Simulation summary

According to HISS, a Ga vacancy near the interface of Al2O3 on GaN(0001) (in GaN, 4.2 Å from interface 2 (GaN (000-1), N face, against Al2O3), 4 N neighbours) (remark: one site in one model; the defect moves or rebonds away from this site; includes a wider rearrangement of the stack; not converged with the cell's size; the same calculation in HSE06 missed its lab check) has an ε(+3/0) − E_VBM, GaN of 1.29 eV.
According to HISS, interstitial H at the interfaces of SiO2 on both polar surfaces of GaN (5.0 Å inside GaN from interface 1, where its (0001) Ga face meets SiO2, bonds to 1 N in charge state +1 and to 3 Ga in charge state -1) (remark: one site in one model; the same calculation in HSE06 missed its lab check) has an ε(+1/-1) − E_VBM, GaN of 3.32 eV.